r²SCAN predicts that rhombohedral NaO₈P₂Ru (space group R3̄) has an ab-plane effective electron mass of 2.5 m₀.
r2SCAN+U predicts that monoclinic CeCl₅Sc (space group P2₁/m) has an electron m* (∥ b) of 18 m₀.
r²SCAN predicts that orthorhombic OSrTeZn (space group Cmc2₁) has a m_e*[100] of 0.19 m₀, an electron m* (∥ b) of 0.23 m₀ and a m_e*[001] of 0.32 m₀.
r²SCAN gives monoclinic Li₃S₆UV₂ (space group C2/m) a conduction-band effective mass at 4° from the a axis of 2.8 m₀, an electron m* (∥ b) of 3.5 m₀ and an effective mass of electrons at an angle of 4° to the normal of the ab plane of 5.1 m₀.
r2SCAN+rVV10 gives C19H18FNO (space group P21) a m_e*[100] of 9.6 m₀ and an electron m* (∥ b) of 36 m₀.
r²SCAN gives monoclinic AsIrTe (space group P2₁/c) an electron m* (∥ b) of 0.35 m₀, an effective electron mass at 18° to the a* axis of 0.53 m₀ and an effective electron mass at 18° to the c direction of 0.62 m₀.
r2SCAN+rVV10 predicts that Mg3Se2S (space group Cc) has an effective electron mass at 27° to the c direction of 0.24 m₀, an electron m* (∥ b) of 0.24 m₀ and an effective electron mass at 27° to the a* axis of 0.24 m₀.
r2SCAN+U predicts that monoclinic CNa₃O₇PV (space group P2₁/m) has a m_e*[100] of 0.58 m₀, an electron m* (∥ b) of 0.64 m₀ and a m_e*[001] of 0.69 m₀.
r²SCAN gives tetragonal CuNa₂PS₄ (space group I4̄) an ab-plane effective electron mass of 3.7 m₀ and a m_e*[001] of 1.2 m₀.
r²SCAN predicts that orthorhombic Ba₅GaO₁₁Rh₂ (space group Pnma) has an electron m* (∥ b) of 6.2 m₀ and a m_e*[001] of 8.5 m₀.
r2SCAN+rVV10 predicts that monoclinic Se₆SiSn₄ (space group Cc) has a conduction-band effective mass at 11° from the a axis of 0.94 m₀, an electron m* (∥ b) of 1.4 m₀ and an effective mass of electrons at an angle of 11° to the normal of the ab plane of 2.2 m₀.
r2SCAN+rVV10 gives triclinic O₂₁S₆Sb₂ (space group P1̄) a conduction-band effective mass at 20° from the a axis of 2.1 m₀, a conduction-band effective mass at 9° to the b direction of 4.2 m₀ and an effective mass of electrons at an angle of 19° to the normal of the ab plane of 7.1 m₀.